Calculated properties

[r²SCAN] cubic AlNNi3O3 (Pm-3m): K_0 = 230 GPa